First-principles data

B3P2As (space group P3m1) by PBEsol → static permittivity 9.6
Ga5InP3As3 (space group Cm) by HSE06@PBE → computed band gap 1.47 eV
hafnium oxide Hf8O13 (space group R-3) by vdW-DF2 (remark: doubtful) → hole mass (harmonic mean over directions) 0.735 m_e
ZrSiC2 (space group P6_3mc) by PBE0 → computed smallest direct gap 2.291 eV
lanthanum cobalt niobium sulfide La2CoNbS6 (space group P4/mmm) by PBEsol → density of states within about 0.2 eV of the Fermi level 0.632 states/eV per atom, spin polarisation near the Fermi level 16.48 %
Sr2ZrSnO6 (space group I4/m) by PBE (remark: without LO-TO splitting) → top optical phonon 751 cm-1
YLuTa2O8 (space group P2), +2.4% biaxial strain in the (010) plane, other dimensions held by SCAN → mean electron mass 2.05 m_e
CoNiSn8 intermetallic (space group C222) by vdW-DF-cx → volume 22.6 Å³/atom
W2TiSi2C5 (space group R3m) by optB86b-vdW (remark: doubtful: it includes the strain energy of another functional's geometry) → energy of formation 0.11 eV/atom
trigonal Te, -1% (0001) biaxial strain by PBE+D3+SOC → energy relative to the unstrained cell 1.090 meV/atom, mean in-plane stress, positive in tension -0.508 GPa
cobalt nickel silicide Co3NiSi8 (space group I4/mmm), uniaxial [110] strain of +1.5% by PBE → density of states within about 0.4 eV of the Fermi level 0.281 states/eV per atom, energy relative to the unstrained cell 1.812 meV/atom, uniaxial stress, positive in tension 2.854 GPa
Mn4SiGe3 (space group R3), -3% (11-20) biaxial strain by PET-OMat-S (machine-learned potential) → energy relative to the unstrained cell 18.66 meV/atom, mean in-plane stress, positive in tension -8.155 GPa
CrTaNb2N4 (space group R-3m) by MACE-MPA-0 (machine-learned potential) → lowest optical phonon at the zone centre (negative if imaginary) -37.67 cm⁻¹
Pt6GeSi2 (space group P-62m) by optB88-vdW (remark: doubtful: it includes the strain energy of another functional's geometry) → energy of formation -0.41 eV/atom
cesium copper bromide CsCu2Br3 (space group Cmcm) by PBEsol → mean electron mass 0.30 m_e
SnGeO4 (space group Cmmm), +1.5% [100]/[001] shear strain by RPBE → energy relative to the unstrained cell 1.039 meV/atom, shear stress 1.944 GPa